First-principles data

compound, case, functional, remark, quadrupole coupling C_Q of ¹⁷O [MHz]
a-InGaZnO4 model prepared by cooling at 3 K/ps, "O atom (bonded to 1 Ga and 2 Zn; 3.75 Å from the defect) at an O vacancy (charge +2; the missing O was bonded to 1 In and 1 Ga; nearest metals In at 2.3 Å, Zn at 2.9 Å, Ga at 3.1 Å, In at 3.2 Å and In at 3.3 Å)", HSE06 on r2SCAN geometries, such values missed their lab check; a learned potential made the glass; includes a lasting rearrangement of the glass, 5.92